Calculated properties

1. Mn (elemental manganese) (Pm3̄n, no. 223), (111) surface, film thickness 6.6 Å: SCAN+rVV10 (remark: doubtful: it includes the strain energy of another functional's geometry) surface energy σ 1.10 J/m2
2. SrMgZn2F8 (Cmmm), (010) surface, 3.5 Å film: r²SCAN+D3(BJ)+SOC surface energy σ 0.78 J/m2
3. RbAu2PSe4 (I222), (001) surface, 13.1 Å film: PET-MAD-S 1.6 (machine-learned potential) surface energy σ 0.15 J/m2
4. Ba₂OP₂Sr₂ (I4/mmm, no. 139), (100) surface, film thickness 7.2 Å: r²SCAN+D4 surface energy σ 0.97 J/m2
5. pyrite lithium superoxide, (001) surface, film thickness 4.8 Å: rev-vdW-DF2 (remark: doubtful: it includes the strain energy of another functional's geometry) surface energy σ 0.16 J/m2
6. AsBiPd (P2₁3, no. 198), (001) surface, film thickness 12.7 Å: PBEsol surface energy σ 0.66 J/m2
7. AgCu6 (R-3), (11-20) surface, 10.2 Å film: r²SCAN+SOC (remark: doubtful: it includes the strain energy of another functional's geometry) surface energy σ 1.61 J/m2
8. Mo₃Ta₄W₂ (P3̄m1, no. 164), (101̄0) surface, film thickness 15.6 Å: SevenNet-l3i5 (machine-learned potential) surface energy σ 3.28 J/m2
9. AuCrTe₂ (R3̄m, no. 166), (112̄0) surface, film thickness 5.9 Å: r2SCAN surface energy σ 0.49 J/m2
10. CoNi₄Pt₄ (I4/mmm, no. 139), (100) surface, film thickness 4.0 Å: PBEsol surface energy σ 2.52 J/m2
11. Bi₂Mg₆Rh (P6̄2m, no. 189), (101̄0) surface, film thickness 14.0 Å: optB88-vdW (remark: doubtful: it includes the strain energy of another functional's geometry) surface energy σ 0.56 J/m2
12. CuMg₄Rh₃ (I4/mmm, no. 139), (100) surface, film thickness 4.4 Å: HISS (remark: doubtful: it includes the strain energy of another functional's geometry) surface energy σ 1.47 J/m2
13. CdMgSe₃Zn (P6₃mc, no. 186), (101̄0) surface, film thickness 10.8 Å: MACE-MPA-0 (machine-learned potential) surface energy σ 0.28 J/m2
14. Cs₂S₃TeY₂ (P3m1, no. 156), (112̄0) surface, film thickness 8.3 Å: r²SCAN+D3(BJ) (remark: doubtful: it includes the strain energy of another functional's geometry) surface energy σ 0.57 J/m2
15. Al₄FeGe₂Sc₂ (I4/mmm, no. 139), (001) surface, film thickness 9.4 Å: HSE06 (remark: doubtful: it includes the strain energy of another functional's geometry) surface energy σ 0.84 J/m2
16. Cu₅Pt₄ (I4/mmm, no. 139), (001) surface, film thickness 3.8 Å: r²SCAN+SOC (remark: doubtful: it includes the strain energy of another functional's geometry) surface energy σ 1.99 J/m2